[HSE06 with spin-orbit coupling, on the junction's k-mesh] As1 Na1 Zn1 (space group P4/nmm), donors: 5, acceptors: 5, bias: 0.3: computed SOC-included band gap of the junction's host crystal = 1.06 eV
[r2SCAN meta-GGA] CdI2-type IrTe₂: current spin polarization (I_maj − I_min)/(I_maj + I_min) = 0.00 %, smallest principal plasma frequency = 4.00 eV, largest principal value of the plasma frequency tensor = 5.46 eV, ρ × λ = 13.3 10⁻¹⁶ Ω m², best-axis ρλ product = 11.3 10⁻¹⁶ Ω m², worst-axis ρλ product = 20.4 10⁻¹⁶ Ω m²
[HSE06 hybrid DFT] Cd3 O2 S1 (space group Cc): computed band gap = 1.15 eV
[r2SCAN meta-GGA] Bi3 O11 Os3 (space group Pn-3): rigidity modulus = 82 GPa, Young's modulus (Y) = 213 GPa
[r²SCAN+rVV10] O6 Te1 Ti2(10-1) surface (space group C2): E_surf = 0.68 J/m^2
[HSE06 hybrid DFT] Cu2CoAlO4 (space group P-3m1): computed band gap = 2.71 eV
[r2SCAN meta-GGA] Al1 Au1 Cu1 Ga1 Te4 (space group I-4): volume = 28.7 Å³ per atom
[r²SCAN+rVV10] Pb6 Sr3 Th1 Tl2 (space group P-3m1): computed band gap = 0.00 eV
[AMSET without the carriers' screening of phonons (r²SCAN's bands fitted to HSE06's, with spin-orbit coupling)] Hf1 Se4 Sn2 (space group Pbam), temperature: 900, bands: hse06, carriers: electrons, doping: 19: AMSET thermopower at n = 10¹⁹ cm⁻³ and T = 900 K = -525 μV/K, AMSET power factor at 900 K and optimal electron doping = 15.8 μW/(cm K²), peak n-type thermoelectric power factor S²σ at 900 K along the most favorable axis, from AMSET = 43.7 μW/(cm K²), best-to-worst-axis S²σ ratio at 900 K from AMSET, at the electron concentration that maximizes the best-axis S²σ = 24.3, maximum n-type thermoelectric figure of merit at 900 K for an assumed κ_L = 0.98
[r²SCAN+rVV10] Au2 Hg1(100) surface (space group Immm): work function φ = 4.78 eV
[r2SCAN meta-GGA] Cd1 Hg2 Se4 Zn1 (space group P-42m): theoretical density = 6.75 g/cm3, formation energy ΔE_cp relative to the most competing phases = 15 meV per atom, atomization energy per atom = 2.22 eV/atom
[r²SCAN's bands fitted to HSE06's (with spin-orbit coupling)] Ir1 Rh1 S3 (space group Pca2₁), temperature: 600, bands: hse06, carriers: electrons, doping: 19: HSE06+SOC band gap of the bands used = 1.11 eV